Simulation summary

According to LAK on r²SCAN geometries, SiC (polytype 3C, space group F-43m, dopant Ge, Si-site dopant occupancy 3.7%, concentration 1.8×10²¹ cm⁻³) (without spin-orbit coupling, periodic arrangement of neutral dopant atoms, undoped bulk r2SCAN cell dimensions) (remark: not checked against measurements) has a CB velocity ratio (doped/undoped, corrected for zone folding, at the EF expected for 1 e⁻ per dopant) of 1, a conduction-band unfolding weight at the nominal Fermi energy for one electron per impurity of 99 %, a contribution of germanium orbitals to the conduction band at the hypothetical Fermi surface for one electron per dopant of 2.7 % and a contribution of the replaced host atom to the conduction band before doping, at the Fermi level for one electron per dopant of 2.6 %. According to PBE0-D3(BJ)//ωB97X-D3(BJ), the CF₂I + Cl⁺ + 2e⁻ channel in the electron ionization of gas-phase CF₂ClI has a thermochemical threshold at 0 K of 16.27 eV.